Simulation summary

With r2SCAN+D4, we obtain for Bi1 Sb1 Se1 Te2 (Cm, monoclinic) a calculated smallest direct gap of 0.311 eV.
With DFT-HSE06, we obtain for As1 I1 Sr2(11-20) surface (R-3m, rhombohedral) (thickness t = 4.6 Å) a calculated smallest direct gap of 1.864 eV.
With DFT-HSE06, we obtain for cubic Rb3Bi(110) surface (thickness t = 6.3 Å) a calculated smallest direct gap of 0.279 eV.
Calculations on a (010)-oriented slab of Ac1 La1 S4 (approximately 8 Å thick, indexed in the ordered unit cell, with Sc on the outermost Ac sites) with DFT-HSE06 yield a calculated smallest direct gap of 2.106 eV.